First-principles data

Zr2Si on β-Ga2O3(100) was studied in r²SCAN, where its interfacial energy σ equals -1.62 J m⁻².

Within r2SCAN+rVV10 with HSE06 band edges, the Sr-terminated orthorhombic perovskite-type SrZrO$_3$(101)/Cu(111) interface is found to have an E$_c$ − E$_F$ at the interface of 1.87 eV.

Within r2SCAN+rVV10, I4/mmm In(001) on Pc Ag2ZnSiS4(010) (remark: this method failed a lab check: work of separation) is found to have a W$_{sep}$ of 0.54 J m⁻².

Within r2SCAN+rVV10 with HSE06 band edges, a cubic PbS(100)/cubic SrTe(100) junction is found to have a valence band lineup (film measured from the substrate) of 0.43 eV.

P42/mnm ZnF2(100) on I-42d CuBS2(103) was studied in r2SCAN+rVV10, where its W$_{sep}$ equals 0.63 J m⁻², its shortest interatomic distance across the interface equals 1.43 Å and its interface dipole potential equals -0.39 eV.

Within r2SCAN+rVV10, TiAl(101) on Ti-ended Ti5Si3(0001) (Mn5Si3 structure) is found to have a W$_{sep}$ of 3.08 J m⁻², a work of adhesion W$_{ad}$ (at most 2γ_metal) of 3.08 J m⁻², a contact angle (CA) of 60 degrees and an equilibrium interfacial distance d$_0$ of 1.55 Å.

Within HSE06 with spin–orbit coupling, the GaAsSb (Sb content 93.75%)–InAs heterointerface, strained to GaAs$_{0.0625}$Sb$_{0.9375}$ (001) is found to have a conduction band lineup (second layer measured from the first layer) of -0.808 eV, a valence band lineup (first layer measured from the second layer) of 0.550 eV, a calculated energy gap of the first layer of 0.561 eV and a calculated energy gap of the second layer of 0.303 eV.

Within r²SCAN, Tm on ZnSe(110) is found to have an interfacial energy σ of -3.63 J m⁻².